formula & symmetry & case & method & volume per atom [Å3/atom] \\
\hline
CsNaF$_2$ & R$\bar{3}$m & - & PBE+D3(BJ) & 19 \\
Ti$_2$MoN$_3$ & P$\bar{3}$m1 & 20 GPa & DFT (PBE) & 9 \\